Calculated properties

crystal  symmetry  theory  result  observed
cubic lanthanum sesquioxide  -  HSE06  electronic permittivity 3.72; refractive index 1.93; birefringence 0.000; reflectance below the gap 0.100; electronic polarisability 10.5 Å³ per formula unit  La2O3 (P-3m1): electronic permittivity = 4 (refractive index squared), refractive index = 1.89 (at 2000 nm)
monoclinic FeTeO3F  P2_1/c  r2SCAN+U and HSE06  electronic permittivity 4.17; ionic permittivity 8.38; refractive index 2.04; birefringence 0.181; reflectance below the gap 0.117; electronic polarisability 9.90 Å³ per formula unit  -